Formula; Symmetry; Theory; Result
La4VOSe6; P63mc; DFT (r2SCAN); "in-plane (ab) hole effective mass 14 m0; hole effective mass along the c axis 1.2 m0"
SrMnGe; #129; DFT (r2SCAN); "in-plane (ab) hole effective mass 0.24 m0; hole effective mass along the c axis 16 m0"
C10H16CaCuO10; #2; r2SCAN+rVV10; effective hole mass along a direction tilted 15° from the c axis 46 m0
KCd2AtO6; #146; DFT (r2SCAN); "in-plane (ab) hole effective mass 19 m0; hole effective mass along the c axis 10 m0"
MgP4; P41212; DFT (r2SCAN); "in-plane (ab) hole effective mass 2.2 m0; hole effective mass along the c axis 2.4 m0"
Li3Sc3HfSe8; #166; DFT (r2SCAN); "in-plane (ab) hole effective mass 0.37 m0; hole effective mass along the c axis 3.3 m0"
C4H6N6O3; C2/c; r2SCAN+rVV10; "mh at 16° to [100] 2.6 m0; hole eff. mass (b direction) 10 m0; hole mass 16° off the ab-plane normal 36 m0"
C12H16CdN2O8; #12; r2SCAN+rVV10; "hole effective mass along the c axis 2.7 m0; hole eff. mass (b direction) 19 m0"
BaZnSnS4; #43; r2SCAN+rVV10; "hole eff. mass (b direction) 0.74 m0; hole effective mass along the c axis 2.0 m0; hole effective mass along a 5.0 m0"
RbO2; #71; DFT (r2SCAN); "hole effective mass along the c axis 2.5 m0; hole eff. mass (b direction) 3.8 m0; hole effective mass along a 9.9 m0"
Cs2Na2CeS4; #12; r2SCAN+rVV10; "mh at 4° to [100] 1.8 m0; hole eff. mass (b direction) 2.1 m0; hole mass 4° off the ab-plane normal 4.6 m0"
V5W3O20; P1; r2SCAN+U; "mh* (2° from b) 2.1 m0; mh at 3° to [100] 6.8 m0; hole mass 3° off the ab-plane normal 12 m0"
KTlPdBr6; #5; r2SCAN+rVV10; effective mass of holes at an angle of 2° to [10−1] 2.3 m0
Ba2PbNpO6; #12; DFT (r2SCAN); "hole eff. mass (b direction) 2.7 m0; out-of-plane hole effective mass (⊥ ab) 3.0 m0; hole effective mass along a 28 m0"
AgSO4; #62; DFT (r2SCAN); "hole eff. mass (b direction) 1.4 m0; hole effective mass along the c axis 2.9 m0; hole effective mass along a 5.8 m0"
RbLaS2; #166; r2SCAN+rVV10; "in-plane (ab) hole effective mass 1.3 m0; hole effective mass along the c axis 4.3 m0"
Ag2HfF7; #15; DFT (r2SCAN); "hole effective mass along a 3.6 m0; hole eff. mass (b direction) 7.3 m0; out-of-plane hole effective mass (⊥ ab) 20 m0"
Pm5SmN6; C2/m; DFT (r2SCAN); "hole mass 9° off the ab-plane normal 0.47 m0; hole mass mh (⊥ to that direction) 0.48 m0"
TeS7Cl2; Pnma; r2SCAN+rVV10; "hole effective mass along a 1.4 m0; hole effective mass along the c axis 3.3 m0; hole eff. mass (b direction) 4.1 m0"
Sr2ZnSi2O7; P-421m; DFT (r2SCAN); "in-plane (ab) hole effective mass 3.6 m0; hole effective mass along the c axis 1.9 m0"
LaPS4; #11; r2SCAN+rVV10; "effective mass of holes at an angle of 17° to [10−1] 0.95 m0; effective mass of holes at an angle of 18° to [101] 1.5 m0; hole eff. mass (b direction) 3.1 m0"
BaCr2H6; #65; DFT (r2SCAN); "hole effective mass along the c axis 0.66 m0; hole eff. mass (b direction) 1.2 m0; hole effective mass along a 2.4 m0"
AlSbO3; #148; r2SCAN+rVV10; "in-plane (ab) hole effective mass 0.64 m0; hole effective mass along the c axis 0.81 m0"
Mg3CdBr8; #166; r2SCAN+rVV10; "in-plane (ab) hole effective mass 2.4 m0; hole effective mass along the c axis 3.0 m0"